Crystal, System, Method, ¹¹B Fermi contact term A_iso [MHz], Axial part b of the boron-11 hyperfine tensor (where A∥ = a + 2b) [MHz], ¹¹B nuclear quadrupole coupling eQV_zz/h [MHz], Atomic spin population (Voronoi partitioning) [electrons]
cubic boron nitride, "N vacancy defect (Vac_N), charge +2, spin 1/2, about Td symmetry, nucleus: B with 4 N at 1.54 to 1.61 Å, 2.39 Å from the atom with the most spin, mean of 12 alike", PBEsol on HSE06 geometries, 3.58, 0.74, 0.75, 0.006